DFT results

ωB97M-V/SMD//B3LYP-D4 with 12 explicit outer waters gives the aqueous equilibrium [Ge(C3H2O4)(OH)3(H2O)]⁻ + C3H4O4 ⇌ [Ge(C3H2O4)2(OH)(H2O)]⁻ + 2 H2O (ligand, in any protonation state: malonate) (remark: not checked against measurements, and ωB97M-V/SMD's mean absolute error on binding constants is 2.5 log units) a base-10 logarithm of the equilibrium constant at 25 °C of 6.2 and a standard reaction free energy ΔG° at 25 °C of -35.2 kJ mol⁻¹.
r²SCAN+rVV10 predicts that the reaction Zr(dmae)3* + F* → Zr vacancy + ZrF(dmae)3(g) (dmae = 2-dimethylaminoethoxide) at a top Zr atom (originally bonded to 6 F; already out on the surface, 6.4 Å from its lattice site) on m-ZrO2(-111) fluorinated to 18.0 F per nm² (restructured surface, 1.33 nm² supercell) (remark: not checked against measurements; crowded by its periodic images; includes a rearrangement of the surface; the surface has many rebuilt forms, and lower ones may exist; the surface is metastable, as it has a lower form) has an etch product desorption energy of 4.23 eV.
GGA-PBEsol predicts that one W adatom at the A step of Cu(111), the step with a square microfacet (remark: the same calculation in r2SCAN+rVV10 missed its lab check on metal adatoms; the adatom is metastable, as it's lower once it enters or rearranges the surface) has an adatom adsorption energy at the lower step edge, referenced to the isolated atom (negative if bound) of -5.009 eV.
rev-vdW-DF2 predicts that an ordered monolayer of the carboxylic acid C7H5F9O2 (R-COOH → RCOO* + H*, R = 1H,1H,2H,2H-perfluorohexyl, H* on a surface anion) on bare monoclinic WO3(001) (3.69 molecules per nm², 2 per cell) (remark: this kind of calculation missed its lab check; such changes were mostly too negative; protons moved, so the layer isn't quite the equation's product) has a Φ_coated − Φ_uncoated (step in E_vac at zero band bending) of -0.65 eV.